## GaSb [F4̄3m], carbon on an antimony site at an antiphase domain boundary lying on (110), charge q = -1, vs. the same site in the bulk crystal
PBEsol on rescaled r²SCAN geometries (VASP) results
remark: not checked against measurements
E_seg (1.2 Å from the fault midplane, coordinated by 3 Ga + 1 Sb): 0.173 eV
segregation energy at a site with 4 gallium neighbours, 3.2 Å from the fault centre: -0.012 eV

## anatase TiO₂ with 1 Ti replaced by Be plus 1 Be interstitial per 8 f.u., most favorable arrangement found, P1 symmetry, no external stress, a ≤ b in the ideal anatase frame
r²SCAN+rVV10 results
remark: not checked against measurements; includes local shifts around the defects
average polar displacement of Ti along a: 0.016 Å
polar displacement parallel to b averaged over titanium sites: 0.020 Å
mean Ti polar displacement along the c axis: 0.030 Å